- Sc2Ni2Ag (space group P4/mbm): r2SCAN colour CIELAB (L*) 79, colour CIELAB (a*) -1, colour CIELAB (b*) 3, colour CIELAB (C*) 3
- Na$_4$GeSe$_4$·14H$_2$O (space group C2): r2SCAN + SOC valence spin splitting 55 meV, conduction spin splitting 0.00 meV